With DFT (r2SCAN), we obtain for Ba2Pd6InB in #166 a minimum palladium–boron bond distance d_min of 2.13 angstrom, a minimum palladium–indium bond distance d_min of 2.75 angstrom and a minimum barium–palladium bond distance d_min of 3.18 angstrom.
Calculations on Mg2Al in Cmcm with DFT (r2SCAN) yield an absorption cross section per unit volume of a small sphere in water from 400 to 700 nm of 4.9 μm²/μm³ and an absorption cross section per unit volume of a small sphere in water from 700 to 1350 nm of 1.4 μm²/μm³.
With DFT (r2SCAN), we obtain for Pd4Au5Ga in #12 a Re εr at 633 nm wavelength of -8.5 and an imaginary relative permittivity (2nk) at 633 nm of 17.
Calculations on Ba3AsP2 in #189 with r2SCAN+rVV10 shifted to the HSE06 gap yield a calculated optical absorption onset relative to Eg of 0.46 eV, a direct absorption edge (α = 10 μm⁻¹) of 1.88 eV, a direct-transition absorption coefficient α(589 nm) of 20 per μm and an ideal PCE at 0.5 μm absorber thickness (direct transitions only) of 20.9 %.